DFT results

Compound, Space group, Method, Remark, net magnetic moment μ [μB per atom]
LiBiTe₂, P4mm, r2SCAN+D4, -, 0.00
K2Si2O5, Cc, r2SCAN, -, 0.00
BaCaRh₂H₆, P4mm, r2SCAN, -, 0.00
CaAl2H2, P6/mmm, r2SCAN, -, 0.00
TiBeB, Imma, PBE, -, 0.00
Tc₃Pt₄B₂, R3̄m, PBEsol, -, 0.00
Th₂SiAs₃, P4̄m2, r2SCAN, -, 0.00
LiScPd3, Cmmm, r2SCAN, -, 0.00
ZrSn, F4̄3m, r2SCAN+rVV10, -, 0.00
Ca₂CuPBr₂, P6₃/mmc, r2SCAN+rVV10, -, 0.00
Tl₂Te (thallium(I) telluride), P6₃/mmc, r2SCAN+rVV10, -, 0.00
double perovskite Sr₂LaBiO₆, -, r2SCAN, -, 0.00
KZnBN2, P4/mmm, HSE06, -, 0.00
ScAuBe, P6̄2m, r2SCAN, -, 0.00
SeI₂ (selenium diiodide), P4₂/mnm, rev-vdW-DF2, -, 0.00
LiSr₂Sn₃, Pmmn, r2SCAN+rVV10, -, 0.00
Ca2ScVO6, R3, r2SCAN, -, 0.00
Sr2(BH4)I3, Pm, LDA, -, 0.00
LiAgNb2O6, R-3, r2SCAN+rVV10, -, 0.00
K₂Ga₂Sb₂O₇, P3̄, r2SCAN+rVV10, -, 0.00
ScFeC₂, P4/nmm, r2SCAN, -, 0.00
Zn₂(Se₂O₄)(SeO₃), P1, r2SCAN+rVV10, -, 0.00
layered LiTiO₂, -, r2SCAN, the magnetic order is undecided, 0.00
Mg2CoMo2O5, C2/m, r2SCAN+U, -, 0.03
Zn4PdO5, P42/mmc, r2SCAN, -, 0.00
SrAg₂Br₄, I422, r2SCAN+rVV10, -, 0.00
SrPdCd₂, Cmcm, r2SCAN, -, 0.00
GaRh₃O₆, R3, r2SCAN, -, 0.00
TiIrGe, Pnma, r2SCAN, -, 0.00
MnTiO3, Pnma, r2SCAN, -, 0.00
PtBeSi₃, Cm, r2SCAN, -, 0.00
Sc₃CdN, Pm3̄m, PBE, -, 0.00